{"compound": "gaseous IrS", "system": "name: iridium monosulfide", "method": "PBE0-D3(BJ)//ωB97X-D3(BJ)", "remark": "the doublet is spin-contaminated, so the true gap may differ much", "doublet–quartet electronic energy gap (E_D − E_Q) [eV]": 0.47}
{"compound": "gaseous WO(NH2)", "system": "name: amidooxotungsten", "method": "PBE0-D3(BJ)//ωB97X-D3(BJ)", "remark": "the doublet is spin-contaminated, so the true gap may differ much", "doublet–quartet electronic energy gap (E_D − E_Q) [eV]": 0.37}
{"compound": "gaseous RuF2(OH)", "system": "name: difluoro(hydroxo)ruthenium", "method": "ωB97M-V//ωB97X-D3(BJ)", "doublet–quartet electronic energy gap (E_D − E_Q) [eV]": 0.15}
{"compound": "gaseous MoH2Cl2⁻", "system": "quartet, anion of: dichlorodihydridomolybdenum", "method": "r2SCAN-D4//ωB97X-D3(BJ)", "remark": "the doublet is spin-contaminated, so the true gap may differ much", "doublet–quartet electronic energy gap (E_D − E_Q) [eV]": 0.59}
{"compound": "gaseous Mo(CO)2(NH3)⁺", "system": "quartet, cation of: amminedicarbonylmolybdenum", "method": "PBE0-D3(BJ)//ωB97X-D3(BJ)", "remark": "a ground state's spin is unsure", "doublet–quartet electronic energy gap (E_D − E_Q) [eV]": 0.08}
{"compound": "gaseous Mo(CO)(NH3)⁻", "system": "quartet, anion of: ammine(carbonyl)molybdenum", "method": "PBE0-D3(BJ)//ωB97X-D3(BJ)", "remark": "the doublet is spin-contaminated, so the true gap may differ much", "doublet–quartet electronic energy gap (E_D − E_Q) [eV]": 0.41}
{"compound": "gaseous ReS2", "system": "name: rhenium disulfide", "method": "PBE0-D3(BJ)//ωB97X-D3(BJ)", "remark": "the doublet is spin-contaminated, so the true gap may differ much", "doublet–quartet electronic energy gap (E_D − E_Q) [eV]": 0.42}
{"compound": "gaseous VOCl⁻", "system": "quartet, anion of: chlorooxovanadium", "method": "B2GP-PLYP-D3(BJ)//ωB97X-D3(BJ)", "remark": "the doublet is spin-contaminated, so the true gap may differ much", "doublet–quartet electronic energy gap (E_D − E_Q) [eV]": 0.47}
{"compound": "gaseous NiS⁺", "system": "quartet, cation of: nickel monosulfide", "method": "ωB97M-V//ωB97X-D3(BJ)", "remark": "the doublet is spin-contaminated, so the true gap may differ much", "doublet–quartet electronic energy gap (E_D − E_Q) [eV]": 0.18}
{"compound": "gaseous ReO(NMe2)⁺", "system": "quartet, cation of: (dimethylamido)oxorhenium", "method": "B2GP-PLYP-D3(BJ)//ωB97X-D3(BJ)", "remark": "the doublet is spin-contaminated, so the true gap may differ much", "doublet–quartet electronic energy gap (E_D − E_Q) [eV]": 0.36}
{"compound": "gaseous Si2⁺", "system": "quartet, cation of: disilicon", "method": "ωB97M-V//ωB97X-D3(BJ)", "remark": "the doublet is spin-contaminated, so the true gap may differ much", "doublet–quartet electronic energy gap (E_D − E_Q) [eV]": 0.38}
{"compound": "gaseous TaHCl", "system": "name: chlorohydridotantalum", "method": "PBE0-D3(BJ)//ωB97X-D3(BJ)", "remark": "the doublet is spin-contaminated, so the true gap may differ much; a ground state's spin is unsure", "doublet–quartet electronic energy gap (E_D − E_Q) [eV]": 0.27}
{"compound": "gaseous MoBr2(CO)⁻", "system": "quartet, anion of: dibromo(carbonyl)molybdenum", "method": "r2SCAN-D4//ωB97X-D3(BJ)", "remark": "the doublet is spin-contaminated, so the true gap may differ much", "doublet–quartet electronic energy gap (E_D − E_Q) [eV]": 0.22}
{"compound": "gaseous RhOBr⁺", "system": "quartet, cation of: bromooxorhodium", "method": "PBE0-D3(BJ)//ωB97X-D3(BJ)", "remark": "the doublet is spin-contaminated, so the true gap may differ much; a ground state's spin is unsure", "doublet–quartet electronic energy gap (E_D − E_Q) [eV]": 0.11}
{"compound": "gaseous Nb(NtBu)H⁻", "system": "quartet, anion of: (tert-butylimido)hydridoniobium", "method": "B2GP-PLYP-D3(BJ)//ωB97X-D3(BJ)", "remark": "the doublet is spin-contaminated, so the true gap may differ much; a ground state's spin is unsure", "doublet–quartet electronic energy gap (E_D − E_Q) [eV]": 0.00}
{"compound": "gaseous WF2Cl", "system": "name: chlorodifluorotungsten", "method": "PBE0-D3(BJ)//ωB97X-D3(BJ)", "remark": "the doublet is spin-contaminated, so the true gap may differ much", "doublet–quartet electronic energy gap (E_D − E_Q) [eV]": 0.31}
{"compound": "gaseous Ru(NMe2)", "system": "name: (dimethylamido)ruthenium", "method": "PBE0-D3(BJ)//ωB97X-D3(BJ)", "remark": "the doublet is spin-contaminated, so the true gap may differ much", "doublet–quartet electronic energy gap (E_D − E_Q) [eV]": 0.46}
{"compound": "gaseous NbO", "system": "name: niobium monoxide", "method": "B2GP-PLYP-D3(BJ)//ωB97X-D3(BJ)", "remark": "the doublet is spin-contaminated, so the true gap may differ much", "doublet–quartet electronic energy gap (E_D − E_Q) [eV]": 0.56}
{"compound": "gaseous ReO(OMe)⁺", "system": "quartet, cation of: methoxooxorhenium", "method": "B2GP-PLYP-D3(BJ)//ωB97X-D3(BJ)", "remark": "the doublet is spin-contaminated, so the true gap may differ much", "doublet–quartet electronic energy gap (E_D − E_Q) [eV]": 0.49}
{"compound": "gaseous PtS2⁺", "system": "quartet, rearranged, cation of: platinum disulfide", "method": "PBE0-D3(BJ)//ωB97X-D3(BJ)", "remark": "the doublet is spin-contaminated, so the true gap may differ much; a ground state's spin is unsure", "doublet–quartet electronic energy gap (E_D − E_Q) [eV]": 0.07}
{"compound": "gaseous RuCl3(OH)⁻", "system": "quartet, anion of: trichloro(hydroxo)ruthenium", "method": "r2SCAN-D4//ωB97X-D3(BJ)", "doublet–quartet electronic energy gap (E_D − E_Q) [eV]": 0.62}
{"compound": "gaseous TiCpCl⁻", "system": "quartet, anion of: chloro(cyclopentadienyl)titanium", "method": "r2SCAN-D4//ωB97X-D3(BJ)", "remark": "the doublet is spin-contaminated, so the true gap may differ much; a ground state's spin is unsure", "doublet–quartet electronic energy gap (E_D − E_Q) [eV]": 0.31}
{"compound": "gaseous Ru(PhEt)⁻", "system": "quartet, anion of: (ethylbenzene)ruthenium", "method": "ωB97M-V//ωB97X-D3(BJ)", "remark": "the doublet is spin-contaminated, so the true gap may differ much", "doublet–quartet electronic energy gap (E_D − E_Q) [eV]": 0.25}
{"compound": "gaseous NbOCl⁻", "system": "quartet, anion of: chlorooxoniobium", "method": "PBE0-D3(BJ)//ωB97X-D3(BJ)", "remark": "the doublet is spin-contaminated, so the true gap may differ much", "doublet–quartet electronic energy gap (E_D − E_Q) [eV]": 0.37}
{"compound": "gaseous Zr(MeCp)Me⁻", "system": "quartet, anion of: methyl(methylcyclopentadienyl)zirconium", "method": "r2SCAN-D4//ωB97X-D3(BJ)", "remark": "a ground state's spin is unsure", "doublet–quartet electronic energy gap (E_D − E_Q) [eV]": 0.08}
{"compound": "gaseous W(OH)3", "system": "name: trihydroxotungsten", "method": "ωB97M-V//ωB97X-D3(BJ)", "remark": "a ground state's spin is unsure", "doublet–quartet electronic energy gap (E_D − E_Q) [eV]": 0.00}
{"compound": "gaseous ReO", "system": "name: rhenium monoxide", "method": "r2SCAN-D4//ωB97X-D3(BJ)", "remark": "the doublet is spin-contaminated, so the true gap may differ much; a ground state's spin is unsure; lacks the spin-orbit correction", "doublet–quartet electronic energy gap (E_D − E_Q) [eV]": -0.04}
{"compound": "gaseous Mn(CO)3", "system": "name: tricarbonylmanganese", "method": "PBE0-D3(BJ)//ωB97X-D3(BJ)", "remark": "the doublet is spin-contaminated, so the true gap may differ much", "doublet–quartet electronic energy gap (E_D − E_Q) [eV]": 0.49}
{"compound": "gaseous WCp2⁺", "system": "quartet, cation of: bis(cyclopentadienyl)tungsten", "method": "r2SCAN-D4//ωB97X-D3(BJ)", "remark": "the doublet is spin-contaminated, so the true gap may differ much", "doublet–quartet electronic energy gap (E_D − E_Q) [eV]": 0.46}
{"compound": "gaseous Ni(OH)2⁺", "system": "quartet, cation of: dihydroxonickel", "method": "B2GP-PLYP-D3(BJ)//ωB97X-D3(BJ)", "remark": "the doublet is spin-contaminated, so the true gap may differ much", "doublet–quartet electronic energy gap (E_D − E_Q) [eV]": 0.05}
{"compound": "gaseous NiCl(OH)⁺", "system": "quartet, cation of: chloro(hydroxo)nickel", "method": "PBE0-D3(BJ)//ωB97X-D3(BJ)", "remark": "the doublet is spin-contaminated, so the true gap may differ much", "doublet–quartet electronic energy gap (E_D − E_Q) [eV]": 0.30}
{"compound": "gaseous VO(OiPr)⁻", "system": "quartet, anion of: isopropoxooxovanadium", "method": "B2GP-PLYP-D3(BJ)//ωB97X-D3(BJ)", "remark": "the doublet is spin-contaminated, so the true gap may differ much", "doublet–quartet electronic energy gap (E_D − E_Q) [eV]": 0.41}